DFT results

When a neutral Zr-on-Ti antisite defect (ZrTi) (next to 3 C and 3 N) in Ti$_{2}$Zr$_{2}$CN$_{3}$ in R3m (supercell of 32 atoms) is calculated with GGA-PBEsol, the N(E) within ~0.4 eV of E$_{F}$ is 0.324 states/eV per atom.
When L10 AgAu(110) surface in P4/mmm (thickness t = 12.3 Å) is calculated with PET-OMat-S (machine-learned potential), the surface energy is 0.8 J/m2.
We ran LAK on a neutral vacant In site (VIn) (site 3 of 3) in In$_{3}$BiO$_{6}$ in R3 (supercell of 30 atoms) and found that its calculated largest energy gap near the Fermi level is 1.330 eV and its calculated electronic gap between occupied and empty levels is 0.000 eV.
We ran PBE+D3(BJ) on a nanosheet of β-GaSe in P6$_{3}$/mmc (3-layer slab) and found that its mean nearest-neighbour (NN) spacing is 2.461 Å, its thickness t measured between outermost atomic centres is 20.87 Å and its average layer spacing d$_{avg}$ is 8.026 Å.
We ran GGA-PBEsol on ReMnGe$_{2}$(001) surface in P2$_{1}$ (thickness t = 14.4 Å) and found that its total magnetic moment per atom is 0.4 μ_B/atom.
When a neutral vacant Se site (VSe) in a sheet of GaInSSe (36-atom supercell, elemental reference states) is calculated with vdW-DF-C09 (remark: doubtful: it includes the strain energy of another functional's geometry), the ΔE$_{f}$ is 2.8 eV.
When MgTe(001) surface in Fm$\bar{3}$m (thickness t = 14.9 Å) is calculated with r²SCAN, the mean nearest-neighbour (NN) spacing is 2.910 Å, the slab thickness between the outermost nuclei is 12.14 Å and the closest atom–atom distance is 2.819 Å.
When a (110) surface slab of WNi (around 9 angstroms thick, outermost tungsten swapped out for ruthenium) is calculated with GGA-PBEsol, the mean nearest-neighbour (NN) spacing is 2.507 Å, the thickness t measured between outermost atomic centres is 7.190 Å and the substituent–host nearest-neighbor distance in the film is 2.490 Å.